DFT results

With r²SCAN+rVV10, we obtain for a surface Zr atom (bonded to 6 O, and to Se of the adsorbate; 0.8 Å below the adsorbate-free surface's top heavy atom; one of 2 alike) beside reacted H2Se (split into HSe (on Zr) and H (on O)) on bare (1̄11) surface of monoclinic ZrO₂ (adsorbed at a surface density of 0.75 × 10¹⁴ per cm²) (remark: other products may be lower) a shortest bond length Zr-O of 1.98 Å, a longest bond length Zr-O of 2.30 Å and a bond length Zr-Se (to the adsorbate) of 2.99 Å.